α-cristobalite SiO₂(101) surface with 4.9 single silanol groups/nm², reaction B-O-H* + AlMe3 → B-O-AlMe2* + CH4 (next cycle's ligand exchange; following O-H* + BCl3 → O-BCl2* + HCl and then O-BCl2* + H2O → O-BCl(OH)* + HCl and then O-BCl(OH)* + H2O → O-B(OH)2* + HCl; the grafted B is bonded to one O of the surface), 1.63 nm² cell by HSE06-D3(BJ)//r²SCAN+rVV10 (remark: other bonds change too) -> calculated gap of the thin slab with its surface states (after the step, with any gaseous product gone) 5.56 eV, highest occupied level of the slab (after the step, with any gaseous product gone, relative to vacuum) -7.02 eV, lowest unoccupied level of the slab (after the step, with any gaseous product gone, relative to vacuum) -1.45 eV
AlN(0001), with three F for every four top Al atoms, etch step *AlF2 + *N + HF(g) + HF(g) → *AlF2-F + *N-H + HF(g), where F is shared with Al (HF splitting its H-F bond over AlF2 and N, with a second HF as the proton's relay), 1.00 nm² cell by HSE06-D3(BJ)//r²SCAN+rVV10 (remark: one edge is a state of the slab's back; the polar slab has an unscreened field) -> calculated gap of the thin slab with its surface states (before the step) 3.95 eV, highest occupied level of the slab (before the step, relative to vacuum) -9.03 eV, lowest unoccupied level of the slab (before the step, relative to vacuum) -5.08 eV